Simulation summary

With r2SCAN+rVV10, we obtain for (001)-oriented polar orthorhombic ZrO2 (space group Pca2_1) between short-circuited (110)-oriented tungsten electrodes (8 cation planes thick, bcc W strained to fit the film, abrupt single-domain model, polarization counted from cubic fluorite, with 1/2 H added for each outermost cation at its top interface, polarized away from the top interface, at the interface that the polarization points away from) (remark: not checked against measurements) an areal density of contacts between zirconium in the film and tungsten in the electrode of 28.8 per nm², a d_min(Zr_film–W_electrode) of 2.99 Å and a mean interfacial bond length between film Zr and electrode W of 3.49 Å.